{"compound": "Sr2InTaO6", "space_group": "C2/m", "system": "In on Sr's site", "method": "r²SCAN with HSE06 band edges", "transition level above valence band (+1/-1) [eV]": 3.37, "transition level below conduction band (+1/-1) [eV]": 2.36, "transition level above valence band (-1/-3) [eV]": 5.16, "transition level below conduction band (-1/-3) [eV]": 0.56}